{"compound": "rhombohedral Li6CrF12", "space_group": "R-3", "method": "r2SCAN", "main component Vzz of the EFG tensor at Li [×10²¹ V/m²]": -0.122, "ηQ(Li)": 0.41, "abs(CQ) for Li [MHz]": 0.118, "position of the highest-frequency peak in the lithium NQR spectrum [MHz]": 0.061, "main component Vzz of the EFG tensor at Cr [×10²¹ V/m²]": -0.79, "ηQ(Cr)": 0.00}
{"compound": "SrPu(BO3)2", "space_group": "R-3", "method": "r2SCAN", "effective density of states for holes at T = 300 K [per cm³]": 1.1e+21, "energy offset ΔE to the next same-spin valence band [eV]": 0.27, "E_VBM − E_VBM(opposite spin) [eV]": 1.17}
{"compound": "alpha′-Eu2SiO4", "method": "r2SCAN", "electron DOS effective mass [m_0]": 0.29, "CB effective density of states at 300 K [per cm³]": 4e+18, "energy distance to the next-lowest conduction band with the same spin orientation [eV]": 0.60, "spin splitting between the conduction band edges [eV]": 0.62, "density of states effective mass of holes [m_0]": 35, "effective density of states for holes at T = 300 K [per cm³]": 5.1e+21}
{"compound": "tetragonal K2MnV2O7", "space_group": "P-42_1m", "method": "r2SCAN+U", "energy offset ΔE to the next same-spin valence band [eV]": 0.62}
{"compound": "orthorhombic MgScGaS4", "space_group": "Imma", "method": "r2SCAN shifted to the HSE06 gap", "computed excess of the optical onset over the energy gap [eV]": 0.20, "direct absorption onset at α = 10 μm⁻¹ [eV]": 3.44, "α_dir(589 nm) [per μm]": 0.95, "ideal solar cell efficiency η (thickness L = 0.5 μm, direct absorption) [%]": 21.0}
{"compound": "tetragonal Ca8SbAs5", "space_group": "I-4", "method": "r2SCAN+rVV10", "density of states at the Fermi level [per eV per atom]": 0.68}
{"compound": "monoclinic CoSeO3·H2O", "space_group": "P2_1/c", "method": "r2SCAN+U+rVV10", "elastic stiffness C11 [GPa]": 106, "elastic stiffness C12 [GPa]": 16.6, "elastic stiffness C13 [GPa]": 33.8, "elastic stiffness C22 [GPa]": 32.6, "elastic stiffness C23 [GPa]": 12.1, "elastic stiffness C33 [GPa]": 120}
{"compound": "Ti5Sn3B", "space_group": "P63/mcm", "method": "r2SCAN", "mean atoms-in-molecules (AIM) charge on Ti [e]": 1.19, "mean atoms-in-molecules (AIM) charge on Sn [e]": -1.41, "mean atoms-in-molecules (AIM) charge on B [e]": -1.70}
{"compound": "triclinic Cs(Cl2)(NO3)2", "space_group": "P-1", "method": "r2SCAN", "site-projected magnetic moment of Cl [Bohr magnetons]": 0.04}
{"compound": "orthorhombic Ba2MgBi2", "space_group": "Cmc2_1", "method": "r2SCAN+rVV10", "hole effective mass along the a axis [m_0]": 0.28, "hole mass along the b-axis [m_0]": 0.75, "hole effective mass along the c axis [m_0]": 0.98}
{"compound": "orthorhombic BiFePaO6", "space_group": "Cmm2", "method": "r2SCAN+U", "mean atoms-in-molecules (AIM) charge on Bi [e]": 2.31, "mean atoms-in-molecules (AIM) charge on Fe [e]": 1.96, "mean atoms-in-molecules (AIM) charge on Pa [e]": 2.99, "mean atoms-in-molecules (AIM) charge on O [e]": -1.21}
{"compound": "monoclinic Ag6TeS2", "space_group": "C2/m", "method": "r2SCAN+rVV10", "remark": "elastically unstable", "mass density [g/cm^3]": 6.40}
{"compound": "Ti2Pd6Pt", "space_group": "C2/m", "method": "r2SCAN", "N(EF) with SOC [per eV per atom]": 0.75}
{"compound": "monoclinic RbYSiO4", "space_group": "P2_1/m", "method": "r2SCAN", "energy above the ground-state hull [meV per atom]": 29, "cohesive energy (E_coh) [eV per atom]": 6.12, "mass density [g/cm^3]": 3.93}
{"compound": "NaTlSnBr6", "space_group": "P-31c", "method": "r2SCAN+rVV10", "mean atomic volume [A^3/atom]": 34}
{"compound": "trigonal MnRh3In2", "space_group": "P-3m1", "method": "r2SCAN", "σ_abs/V for a small spherical nanoparticle in water at λ = 400–700 nm [μm²/μm³]": 17, "σ_abs/V for a small spherical nanoparticle in water at λ = 700–1350 nm [μm²/μm³]": 5.9}